DFT results

* pristine α-quartz SiO$_{2}$(0001) reconstructed to close the surface with siloxane bridges, reaction NH3 → NH2* + H* (dissociative adsorption), simulation cell of area 1.44 nm²: r²SCAN+rVV10 (remark: this method missed its lab check on barriers; another bond may react more easily; may be largely strain; the saddle may be that of another motion) energy barrier relative to the adsorbed reactants 2.27 eV, E(TS) − E(separated reactants) 2.06 eV, E$_{a}$,rev 0.39 eV, overall energy barrier (largest rise from any state to a subsequent one) 2.27 eV